According to GGA-PBEsol, a neutral gold vacancy (site 1 of 2) in Ca8PdAu5 (I-4, tetragonal) (pure-element reservoirs, 28-atom supercell) has a formation energy E_f of 1.43 eV.
According to GGA-PBEsol, a neutral Ge vacancy (site 2 of 3) in Y2CuNi3Ge4 (P-4m2) (30-atom cell, from the pure elements) has a formation energy E_f of 1.94 eV.
At the optB88-vdW level, a neutral tantalum antisite on the tungsten site in TaWS4 (Pmmn, orthorhombic) (pure-element reservoirs, 24-atom supercell) shows a formation energy E_f of -0.77 eV.
At the r²SCAN level, a neutral yttrium vacancy (site 1 of 2) in Y3Au7Ga4 (P-1, triclinic) (pure-element reservoirs, 28-atom supercell) shows a formation energy E_f of 2.93 eV.
According to optPBE-vdW, a neutral nitrogen vacancy (next to 4 Hf and 2 W) in HfW3N2 (P4mm, tetragonal) (pure-element reservoirs, 24-atom supercell) (remark: doubtful: it includes the strain energy of another functional's geometry) has a formation energy E_f of 3.34 eV.
At the MACE-MPA-0 (machine-learned potential) level, a neutral Hf vacancy in HfTiN2 (I41/amd) (32-atom cell, from the pure elements) shows a formation energy E_f of 3.15 eV.
At the r²SCAN-L level, a neutral Ta vacancy (site 2 of 3) in Ta4NbVN6 (P-6) (36-atom cell, from the pure elements) (remark: doubtful: it includes the strain energy of another functional's geometry) shows a formation energy E_f of 4.70 eV.
According to HSE, a neutral Ru-on-In antisite in RuIn2 (P4/mmm) (24-atom cell, In-rich) (remark: doubtful: it includes the strain energy of another functional's geometry) has a formation energy E_f of 2.88 eV.
According to PET-OMat-S (machine-learned potential), a neutral cobalt vacancy in WMoIr3Co3 (P-6m2, hexagonal) (pure-element reservoirs, 24-atom supercell) has a formation energy E_f of 2.01 eV.
According to GGA-PBEsol, a neutral germanium antisite on the titanium site (14-fold site) in Ti6IrGe2 (P-62m, hexagonal) (pure-element reservoirs, 27-atom supercell) has a formation energy E_f of 0.32 eV.
At the GGA-PBEsol level, a neutral Cd interstitial in Cd2SeTe (P-4m2) (32-atom cell, from the pure elements) shows a formation energy E_f of 2.01 eV.
At the SevenNet-0 (machine-learned potential) level, a neutral O interstitial in KSO4 (P-1) (24-atom cell, from the pure elements) (remark: doubtful: it relaxed to a cell whose proportions differ from the given one's by over 8%) shows a formation energy E_f of 0.88 eV.
According to r²SCAN+rVV10, a neutral gallium vacancy (5-fold site) in Y2Ni4Ga3Si (P-4m2, tetragonal) (pure-element reservoirs, 30-atom supercell) has a formation energy E_f of 2.64 eV.
According to MS1, a neutral calcium vacancy in CaFe2SiP (I4mm, tetragonal) (pure-element reservoirs, 25-atom supercell) (remark: doubtful: it includes the strain energy of another functional's geometry) has a formation energy E_f of 1.71 eV.
At the rev-vdW-DF2 level, a neutral zirconium vacancy in ZrIr2In (P4/mmm, tetragonal) (pure-element reservoirs, 32-atom supercell) (remark: doubtful: it includes the strain energy of another functional's geometry) shows a formation energy E_f of 2.80 eV.
At the r²SCAN level, a neutral silicon vacancy in Ni9SiSb2 (P4/mmm, tetragonal) (pure-element reservoirs, 48-atom supercell) shows a formation energy E_f of 2.92 eV.